Computed values

With r²SCAN molecular dynamics, we obtain for one impact of a neutral 25 eV Ar atom on hydroxylated α-cristobalite SiO2(101) surface (4.9 ≡Si–OH per nm²) with HF added at 2.5 per nm² (incident along the normal, aimed at a point 0.1 Å from the highest Si atom, on a line that passes 0.65 Å from F 0.4 Å above the top and 0.10 Å from Si 1.1 Å below the top, slab at 0 K, depths below the host's highest atom, negative above it) (remark: one trajectory, not a mean) a depth of the projectile at t = 1.2 fs of -3.53 angstrom, a depth of the projectile at t = 7.1 fs of -2.88 angstrom, a depth of the projectile at t = 13 fs of -2.24 angstrom, a depth of the projectile at t = 20.4 fs of -1.54 angstrom, a depth of the projectile at t = 30.8 fs of -0.95 angstrom and a depth of the projectile at t = 43.4 fs of -0.47 angstrom. With ωB97M(2) with measured sublimation enthalpies and rev-vdW-DF2's formation energy of the solid, we obtain for the reaction 1/2 [CoCl2]2(g) + 5/2 SiH4(g) → CoSi2(s) + 1/2 SiCl4(g) + 5 H2(g) (remark: the same calculation in ωB97M-V missed its lab check) an enthalpy of reaction at 298 K of -3.50 eV. With harmonic transition-state theory on rev-vdW-DF2, we obtain for the reaction MoOCl3* → MoCl3* + O* on Mo(110) precovered with 3.6 C2H5 per nm² (1.12 nm² cell) (remark: this method missed its lab check on clean surfaces' barriers; it may split as it lands; the layer rearranges into a higher form than its reference, and a lower one may exist; only an estimate, as no saddle converged; may be too fast, as any rise to the separated fragments isn't counted) a log10 k_fwd (s⁻¹) at 200 °C of 9.5, a log10 k_fwd (s⁻¹) at 300 °C of 10.1 and a log10 k_fwd (s⁻¹) at 400 °C of 10.4. With HSE06 on r²SCAN geometries, we obtain for As-doped GaN (P63mc, 2.78% of N sites substituted, 1.2×10²¹ cm⁻³) (periodic array of neutral dopants, at the undoped r2SCAN lattice, no spin-orbit coupling) (remark: not checked against measurements) a zone-folding-corrected conduction-band group velocity relative to the undoped band's, at the Fermi level that one electron per dopant would give of 0.99, a Bloch character of the unfolded conduction band at the filling level for one electron per dopant atom of 93 %, a relative As weight in conduction-band states at the one-electron-per-dopant filling level of 0.7 % and a projected weight of the undoped conduction band on the atom to be replaced, at the level one electron per dopant would reach of 1.8 %.